First-principles data

| Compound | Space group | Case | Method | Remark | Result |
|---|---|---|---|---|---|
| Mg₆PtGa₂ | P31m, trigonal | lead dopant on a magnesium site (PbMg) (13-fold site), substitution level 1/36 | PBEsol | - | density of states within about 0.4 eV of the Fermi level 0.360 states/eV per atom |
| LaBiO₂Se | P2₁/m, monoclinic | - | r2SCAN+D4 | - | volume 21.0 Å³/atom |
| Nb₂NiAl₃ | R-3m, rhombohedral | - | r²SCAN | - | density of states within about 0.4 eV of the Fermi level 0.582 states/eV per atom |
| CrRu₂(001) slab | C2/m, monoclinic | 18.1 Å thick film | r²SCAN | doubtful: the run may have ended in a false, metastable or unconverged electronic or spin state | work function 4.93 eV |
| LuSbI₆ | C2, monoclinic | two-dimensional crystal, 1-layer | rVV10 | - | theoretical band gap 2.63 eV |
| ScTi2InC | P4/mmm | neutral C vacancy, 30-atom cell, from the pure elements | r²SCAN | - | defect formation energy 3.13 eV |
| ScHf5N6 | C2/m | neutral N vacancy (site 2 of 2), 36-atom cell | r²SCAN | - | mean outward shift of the defect site's first shell of neighbours 0.026 Å; largest shift of a host atom 0.054 Å |
| Na₆CrFeSi₂C₂O₁₄ | Pm, monoclinic | - | r²SCAN | not the ground state | bulk modulus 80 GPa |